Calculated properties

GGA-PBEsol run on tetragonal (P42/nmc) Hf0.5Zr0.5O2 with Gd on 12.5% of the cation sites and compensating vacancies on 3.12% of the O sites, clamped to the polar phase's (111) plane at 0% biaxial strain, in its own lowest orientation, one quasi-random Hf14Zr14Gd4O62 cell (remark: not checked against measurements; the tetragonal cell is distorted, and is tetragonal only on average; nearer to cubic than to tetragonal; 4f levels left out) finished: theoretical band gap Eg (counting any defect levels) = 3.93 eV
HSE06 on r2SCAN+rVV10 geometries run on tetragonal (P42/nmc) ZrO2 with Ga on 6.25% of the cation sites, Sc on 6.25% of the cation sites and compensating vacancies on 3.12% of the O sites, stress-free, one quasi-random Zr28Ga2Sc2O62 cell (remark: not checked against measurements) finished: theoretical band gap Eg (counting any defect levels) = 5.48 eV
HSE06 on r2SCAN+rVV10 geometries run on antipolar orthorhombic (Pbca) HfO2 with Ca on 3.12% of the cation sites and compensating vacancies on 1.56% of the O sites, stress-free, one quasi-random Hf31CaO63 cell (remark: not checked against measurements) finished: theoretical band gap Eg (counting any defect levels) = 5.45 eV
GGA-PBEsol run on polar orthorhombic (Pca21) ZrO2 with Pb on 9.38% of the cation sites and compensating vacancies on 4.69% of the O sites, stress-free, one quasi-random Zr29Pb3O61 cell (remark: not checked against measurements) finished: theoretical band gap Eg (counting any defect levels) = 2.75 eV
HSE06 run on aluminum–yttrium co-doped tetragonal HfO2 (P42/nmc), on 6.25% and 6.25% of cation sites respectively, with 3.12% of O sites vacant as compensation, unstressed, disorder represented by a single Hf28Al2Y2O62 quasirandom cell (remark: not checked against measurements; the tetragonal cell is distorted, and is tetragonal only on average) finished: theoretical band gap Eg (counting any defect levels) = 5.93 eV
r2SCAN+rVV10 run on bulk w-Al0.75Sc0.25N, ordered alloy with zigzag chains of the rarer cation, stress-free (remark: not checked against measurements) finished: theoretical band gap Eg = 4.12 eV
HSE06 on r2SCAN+rVV10 geometries run on polar Pca2₁ phase of Hf0.5Zr0.5O2 with 6.25 cat.% Be and compensating vacancies on 3.12% of O sites, unstressed, disorder represented by a single Hf15Zr15Be2O62 quasirandom cell (remark: not checked against measurements) finished: theoretical band gap Eg (counting any defect levels) = 5.57 eV
r2SCAN+rVV10//rev-vdW-DF2 run on orthorhombic Ta3I7 (Cmce) (remark: on a k-mesh that can miss the band edges) finished: theoretical band gap Eg = 0.89 eV
HSE06 on r2SCAN+rVV10 geometries run on polar orthorhombic (Pca21) HfO2 with In on 12.5% of the cation sites and Nb on 12.5% of the cation sites, stress-free, one quasi-random Hf24In4Nb4O64 cell (remark: not checked against measurements) finished: theoretical band gap Eg (counting any defect levels) = 4.58 eV
r²SCAN run on yttrium and silicon co-doped monoclinic HfO2 (P21/c) on 6.25% and 3.12% of cation sites respectively, with 1.56% of O sites vacant for charge compensation, unstressed, disorder represented by a single Hf29Y2SiO63 quasirandom cell (remark: not checked against measurements) finished: theoretical band gap Eg (counting any defect levels) = 4.53 eV
HSE06 run on (Ca, Si)-codoped w-GaN with Ca on 12.5% and Si on 12.5% of cation sites, unstressed, disorder represented by a single Ga36Ca6Si6N48 quasirandom cell (remark: this method missed its lab check) finished: theoretical band gap Eg (counting any defect levels) = 2.57 eV
GGA-PBEsol run on polar orthorhombic (Pca21) ZrO2 with Si on 6.25% of the cation sites, (111) film at 0% biaxial strain, one quasi-random Zr30Si2O64 cell (remark: not checked against measurements) finished: theoretical band gap Eg (counting any defect levels) = 3.77 eV
HSE06 on r2SCAN+rVV10 geometries run on wurtzite-type Al0.67Sc0.33N with yttrium substituted on 8.33% of the cation sites, (0001) thin film under -3% biaxial strain, one quasirandom Al28Sc16Y4N48 supercell (remark: this method missed its lab check) finished: theoretical band gap Eg (counting any defect levels) = 4.41 eV
HSE06 on r2SCAN+rVV10 geometries run on (Ca, Zr)-codoped w-AlN with Ca on 8.33% and Zr on 8.33% of cation sites, (0001) thin film under -3% biaxial strain, one quasirandom Al40Ca4Zr4N48 supercell (remark: this method missed its lab check) finished: theoretical band gap Eg (counting any defect levels) = 3.42 eV
DD-PBE0 on r2SCAN+rVV10 geometries run on perovskite-type BaTiO3, monoclinic Cm-phase film, (111) orientation, biaxial strain of 0% (remark: not checked against measurements; functionals give different space groups) finished: theoretical band gap Eg = 3.84 eV
HSE06 on r2SCAN+rVV10 geometries run on polar orthorhombic (Pca2_1) HfO2, Y on 6.25% of cation sites, compensating O vacancies on 1.56% of O sites, uncompensated O vacancies on 3.12% of O sites, zero stress, single Hf30Y2O61 SQS, homogeneous polarization switching via the tetragonal phase (remark: an electronic state is unsure) finished: theoretical band gap Eg (at the transition state) = 1.62 eV
r2SCAN+rVV10 run on antipolar orthorhombic (Pbca) ZrO2 with Co on 3.12% of the cation sites and compensating vacancies on 1.56% of the O sites, stress-free, one quasi-random Zr31CoO63 cell (remark: not checked against measurements) finished: theoretical band gap Eg (counting any defect levels) = 2.09 eV
HSE06 on r2SCAN+rVV10 geometries run on polar Pca2₁ phase of Hf0.5Zr0.5O2 with 6.25 cat.% La and compensating vacancies on 1.56% of O sites, biaxially strained (-2%) (001) film, single Hf15Zr15La2O63 SQS, coherent polarization reversal, O-crossing path through Pbcm (cation planes traversed) finished: theoretical band gap Eg (at the transition state) = 5.05 eV
r2SCAN+rVV10 run on polar Pca2₁ phase of Hf0.5Zr0.5O2 with 6.25 cat.% Ta and N on 3.12% of anion sites, unstressed, disorder represented by a single Hf15Zr15Ta2O62N2 quasirandom cell (remark: not checked against measurements) finished: theoretical band gap Eg (counting any defect levels) = 3.94 eV
HSE06 on r2SCAN+rVV10 geometries run on P21/c monoclinic phase of Hf0.5Zr0.5O2 with Ge dopants occupying 6.25% of cation sites, in-plane lattice fixed to the polar phase's (111) plane at 0% biaxial strain, most stable orientation of this phase, one Hf15Zr15Ge2O64 special quasirandom structure (remark: not checked against measurements; the monoclinic phase is strongly distorted) finished: theoretical band gap Eg (counting any defect levels) = 5.63 eV
HSE06 on r2SCAN+rVV10 geometries run on dysprosium-doped tetragonal ZrO2 (space group P42/nmc) with Dy on 18.8% of its cation sites and compensating vacancies on 4.69% of its O sites, unstressed, disorder represented by a single Zr26Dy6O61 quasirandom cell (remark: not checked against measurements; nearer to cubic than to tetragonal; 4f levels left out) finished: theoretical band gap Eg (counting any defect levels) = 5.41 eV
HSE06 on r2SCAN+rVV10 geometries run on polar orthorhombic (Pca21) HfO2 with Mn on 3.12% of the cation sites and compensating vacancies on 1.56% of the O sites, stress-free, one quasi-random Hf31MnO63 cell, lowest unconstrained path found for polarization reversal in 32 formula units finished: theoretical band gap Eg (at the transition state) = 3.80 eV
HSE06 on r2SCAN+rVV10 geometries run on single-layer SnSe with the SnS-type structure, εxx = εyy = -4%, geometry optimized from a polar structure (remark: not checked against measurements) finished: theoretical band gap Eg = 1.41 eV
HSE06 on r2SCAN+rVV10 geometries run on (111) superlattice composed of the perovskites SrTiO3 and LaAlO3, 3/1 cation-layer period, stress-free, P1 symmetry (remark: not checked against measurements) finished: theoretical band gap Eg = 3.97 eV
LDA run on tetragonal (P42/nmc) HfO2 with Y on 12.5% of the cation sites and compensating vacancies on 3.12% of the O sites, with the dopants filling adjacent cation planes in turn, normal to the polar phase's a axis, unstrained Hf28Y4O62 supercell (remark: not checked against measurements; the tetragonal cell is distorted, and is tetragonal only on average) finished: theoretical band gap Eg (counting any defect levels) = 4.28 eV
LDA run on anatase TiO2 supercell of 8 formula units with 2 Ga substituting for Ti and 2 Cl for O, lowest-energy configuration found, zero stress, space group P21 (remark: not checked against measurements; the anatase cell is probably only metastable) finished: theoretical band gap Eg = 2.12 eV
HSE06 on r2SCAN+rVV10 geometries run on polar orthorhombic (Pca21) HfO2 with Gd on 3.12% of the cation sites, Sc on 3.12% of the cation sites and compensating vacancies on 1.56% of the O sites, stress-free, one quasi-random Hf30GdScO63 cell, uniform polarization reversal with the polar and spacer layers swapping roles (remark: another path to the same state is lower; 4f levels left out) finished: theoretical band gap Eg (at the transition state) = 5.34 eV
HSE06 on r2SCAN+rVV10 geometries run on antiparallel two-layer stack with the lower GaSe layer on AbbA sites and the upper SnSe2 layer on CbA sites, anion positions in capital letters, lowest plane first, strained to remove the lattice mismatch (remark: not checked against measurements) finished: theoretical band gap Eg = 1.16 eV
HSE06 run on gadolinium-doped tetragonal ZrO2 (space group P42/nmc) with Gd on 12.5% of its cation sites and compensating vacancies on 3.12% of its O sites, unstressed, disorder represented by a single Zr28Gd4O62 quasirandom cell (remark: not checked against measurements; the tetragonal cell is distorted, and is tetragonal only on average; 4f levels left out) finished: theoretical band gap Eg (counting any defect levels) = 5.58 eV
r²SCAN run on P21/c monoclinic phase of Hf0.5Zr0.5O2 with Ti dopants occupying 9.38% of cation sites, unstressed, disorder represented by a single Zr15Hf14Ti3O64 quasirandom cell (remark: not checked against measurements) finished: theoretical band gap Eg (counting any defect levels) = 3.38 eV
HSE06 on r2SCAN+rVV10 geometries run on rock salt GaN with Mg on 12.5% of the cation sites and Ti on 12.5% of the cation sites, stress-free, one quasi-random Ga36Mg6Ti6N48 cell (remark: this method missed its lab check) finished: theoretical band gap Eg (counting any defect levels) = 2.72 eV
r2SCAN+rVV10 run on polar Pca2₁ phase of HfO2 with 3.12 cat.% Mg and compensating vacancies on 1.56% of O sites, unstressed, disorder represented by a single Hf31MgO63 quasirandom cell (remark: not checked against measurements) finished: theoretical band gap Eg (counting any defect levels) = 4.19 eV